DFT results

compound, space group, method, remark, result
monoclinic WMoTe4, Cm, PBE+D3(BJ), -, wavenumber of the lowest-lying optical phonon at the Brillouin zone centre (negative if imaginary) 72.78 1/cm
monoclinic Cd3SSeTe, Cm, PET-MAD-S 1.6 (machine-learned potential), -, wavenumber of the lowest-lying optical phonon at the Brillouin zone centre (negative if imaginary) 36.20 1/cm
monoclinic LiPbOI, C2/m, PBE, -, "wavenumber of the lowest-lying optical phonon at the Brillouin zone centre (negative if imaginary) 31.47 1/cm; mean clamped-ion dielectric constant 4.627; n_avg (long-wavelength limit, mean over directions) 2.151"
orthorhombic CrTaO4, Cmmm, PBE, doubtful, wavenumber of the lowest-lying optical phonon at the Brillouin zone centre (negative if imaginary) 61.90 1/cm
monoclinic TiSiN2O, Cc, SevenNet-l3i5 (machine-learned potential), -, wavenumber of the lowest-lying optical phonon at the Brillouin zone centre (negative if imaginary) 130.2 1/cm
orthorhombic ZrGeO4, Cmmm, MACE-MPA-0 (machine-learned potential), -, wavenumber of the lowest-lying optical phonon at the Brillouin zone centre (negative if imaginary) 134.6 1/cm
rhombohedral HfSiC2, R3m, PET-OMAD-S (machine-learned potential), -, wavenumber of the lowest-lying optical phonon at the Brillouin zone centre (negative if imaginary) 129.0 1/cm
rhombohedral Y2PtPdBi2, R3m, PET-MAD-S 1.6 (machine-learned potential), -, wavenumber of the lowest-lying optical phonon at the Brillouin zone centre (negative if imaginary) 59.07 1/cm
tetragonal CoPtNi, I4mm, EAM (force field), -, wavenumber of the lowest-lying optical phonon at the Brillouin zone centre (negative if imaginary) 127.2 1/cm
Ta2VN3, P-62m, PBEsol, -, wavenumber of the lowest-lying optical phonon at the Brillouin zone centre (negative if imaginary) 194.6 1/cm
HfZrSnSe6, P312, PBE+D3(BJ), -, wavenumber of the lowest-lying optical phonon at the Brillouin zone centre (negative if imaginary) 38.66 1/cm
GaAlPSb, R3m, PET-OMat-S (machine-learned potential), -, wavenumber of the lowest-lying optical phonon at the Brillouin zone centre (negative if imaginary) 54.88 1/cm
tetragonal SrCuMnAs2, I-4m2, SevenNet-l3i5 (machine-learned potential), doubtful: it relaxed to a cell whose proportions differ from the given one's by over 8%, wavenumber of the lowest-lying optical phonon at the Brillouin zone centre (negative if imaginary) 68.13 1/cm
rhombohedral Pt3Pd2, R-3m, MACE-MPA-0 (machine-learned potential), -, wavenumber of the lowest-lying optical phonon at the Brillouin zone centre (negative if imaginary) 43.08 1/cm
NiCu4, R-3m, EAM (force field), -, wavenumber of the lowest-lying optical phonon at the Brillouin zone centre (negative if imaginary) 64.83 1/cm
orthorhombic PdNiGeSi, Pmn21, PBE, -, wavenumber of the lowest-lying optical phonon at the Brillouin zone centre (negative if imaginary) 94.21 1/cm
rhombohedral Sn2CGe, R3m, MACE-MPA-0 (machine-learned potential), -, wavenumber of the lowest-lying optical phonon at the Brillouin zone centre (negative if imaginary) 59.57 1/cm
rhombohedral Sb2SSeTe, R3m, PBE+D3(BJ), -, wavenumber of the lowest-lying optical phonon at the Brillouin zone centre (negative if imaginary) 57.44 1/cm
rhombohedral ScAlO3, R3c, PBEsol, -, "wavenumber of the lowest-lying optical phonon at the Brillouin zone centre (negative if imaginary) 236.1 1/cm; mean clamped-ion dielectric constant 4.228; n_avg (long-wavelength limit, mean over directions) 2.056; linear birefringence (e-ray index minus o-ray index) -0.061"
tetragonal LaSi2TaO8, I-4m2, PBE, -, "wavenumber of the lowest-lying optical phonon at the Brillouin zone centre (negative if imaginary) 101.0 1/cm; mean clamped-ion dielectric constant 4.268; n_avg (long-wavelength limit, mean over directions) 2.066; linear birefringence (e-ray index minus o-ray index) 0.084"
trigonal Cu2InGaO4, P-3m1, PBEsol, -, wavenumber of the lowest-lying optical phonon at the Brillouin zone centre (negative if imaginary) 41.26 1/cm
monoclinic In3PAsSb, Cm, PBEsol, -, wavenumber of the lowest-lying optical phonon at the Brillouin zone centre (negative if imaginary) 44.02 1/cm
NbW3Ti2C6, C2/m, PET-OMAD-S (machine-learned potential), -, wavenumber of the lowest-lying optical phonon at the Brillouin zone centre (negative if imaginary) -85.51 1/cm
YVSi2, Pmc21, SevenNet-l3i5 (machine-learned potential), -, wavenumber of the lowest-lying optical phonon at the Brillouin zone centre (negative if imaginary) 98.96 1/cm